Computed values

PBEsol predicts that SrCa3Pd4Ag4 in Pmm2, No. 25 has an average volume per atom of 19.9 Å³/atom.
rev-vdW-DF2 predicts that SrCa2Zn2 in Cmmm, No. 65 has an average volume per atom of 31.4 Å³/atom.